Computed values

* O on W(110) exposed to 300 L O2 at 600 K: kinetic Monte Carlo on BEEF-vdW (VASP) coverage of adsorbed oxygen 1 ML
* Σ9(114) grain boundary in W (structure 2) with Cl at both interstitial site 2 and the spacious substitutional site: HSE06 (our DFT code, on a learned potential's structure, mesh ang: 24) energy of segregation per defect -3.14 eV
* insertion reaction of SiH(OCH3) with the H3Si–OH σ bond: CCSD(T) at the basis limit dissociation energy of the complex back to reactants 28.85 kJ mol⁻¹, activation barrier for insertion 0.93 kJ mol⁻¹, ΔE_r -187.34 kJ mol⁻¹
* SiO2/Si(110) interfacial Si migration path Al-Si(III)-O with Si(0) replaced by Al (model E, entry no. 54, r(Si-Si) = 2.30 Å, θ(Si-O-Si) = 146°): r2SCAN (VASP, on a learned potential's structure, mesh: 3) migration energy 3.57 eV
* oxygen on a monolayer of Ni on Co(0001) at +1.5% strain: HSE06 (VASP) adsorption energy E_ads of O at 1/4 monolayer -2.40 eV, Δφ(θ = 1/4 ML) 1.28 eV
* a Σ13(510) grain boundary in Cu, second form, with C for its tight atom: r2SCAN energy of segregation per defect -0.96 eV, grain boundary energy (GBE) 0.59 J m⁻², excess volume 0.417 Å, resistance-area product 0.405 fΩ m²
* oxygen on Nb(110) at -2% strain: the mean of r2SCAN and BEEF-vdW adsorption energy E_ads of O at 1/4 monolayer -4.65 eV, Δφ(θ = 1/4 ML) -0.02 eV, ΔE for exchanging the top two layers in the presence of oxygen 0.00 eV/atom
* P-doped a-Ti0.50(Si,Ge)0.50/Si0.5Ge0.5 contact sample 6 (dopant on Si site 3, layer 1, coordination: 4 Ti + 2 Si): r2SCAN (VASP, relaxed, force limit: 0.01) ΔE_seg (bulk reference) -1.54 eV, ΔSBH for electrons 0.001 eV, dopant-induced volume change -2.70 Å^3